First-principles data

Calculations on Cd3Hg2S5 (space group Imm2) with HSE06 yield a volume of 25.8 Å³/atom. Calculations on Zn2PbTe4 (space group No. 121) with PET-OMAD-S (machine-learned potential) yield a volume of 30.8 Å³/atom. With HSE06, we obtain for Mg2PbZnTe4 (space group No. 6) a volume of 34.2 Å³/atom. Calculations on FeCdSi5 (space group Ama2) with PBEsol yield a volume of 15.2 Å³/atom. With r2SCAN+D3(BJ), we obtain for PbTeS4 (space group P2/m) a volume of 24.2 Å³/atom. Calculations on tetraphosphorus triselenide (space group No. 166) with rev-vdW-DF2 (remark: doubtful: it relaxed to a cell whose proportions differ from the given one's by over 8%) yield a volume of 19.9 Å³/atom. Calculations on CdNi2 (space group Pnma) with MACE-MPA-0 (machine-learned potential) yield a volume of 13.8 Å³/atom. With LAK, we obtain for CdMg3S3Se (space group No. 38) a volume of 24.5 Å³/atom.